Task: estimate the MVS result for the (100) surface of BaMg2Si2 [I4/mmm] (6.9 Å film).
Answer: work function φ 3.50 eV

Q: What does DFT (PBEsol) give for neutral La_Pd (8-fold site) in La₂Pd₃Zn₄Al [P-4m2] (periodic cell with 30 atoms)?
A: The D(E) averaged from about 0.4 eV below to about 0.4 eV above EF is 0.542 states/eV per atom.

Q: What does DFT (r2SCAN) give for As_S (next to 3 Ba and 3 Ca) in Ba₂CaS₃ [P-3m1] (1/12 substitution)?
A: The theoretical largest energy gap near the Fermi level is 1.094 eV and the theoretical energy gap between occupied and unoccupied states is 0.490 eV.

Q: What does PBEsol+DMFT give for Cr4FeAl6 [Immm] (remark: not the ground state)?
A: The largest local d moment surviving at long times in the paramagnet is 2.549 μ_B and the largest instantaneous d-shell moment m_inst is 3.041 μ_B.